| Compound | System | Method | Remark | Gibbs free energy of association of the separated reactants into the reactant complex at 25 °C [kJ mol⁻¹] | Relative Gibbs energy of TS1 (Si-O bond forming and H transfer, 25 °C, separated reactants taken as zero) [kJ mol⁻¹] | ΔG(INT1, adduct) at 25 °C relative to separated reactants [kJ mol⁻¹] | ΔG_TS2 relative to the free reactants (Si-O bond forming, T = 25 °C) [kJ mol⁻¹] | ΔG(separated reactants → adduct Int2) at 25 °C [kJ mol⁻¹] | Gibbs free energy of TS3 relative to separated reactants, Si-C cleavage with H transfer, at 25 °C [kJ mol⁻¹] |
|---|---|---|---|---|---|---|---|---|---|
| cleavage of the Si-C bond of SiF3-CH2NH2 by water in aqueous solution, with SiF3-CH2NH2 as a cluster model of a low-k film as made or after a plasma | 3 further explicit waters, in pure water, associative path | DLPNO-CCSD(T)/CBS//B3LYP-D4 plus ωB97M-V/SMD solvation | this method missed its lab check | 21.7 | 34.3 | -51.1 | -12.8 | -12.9 | 92.2 |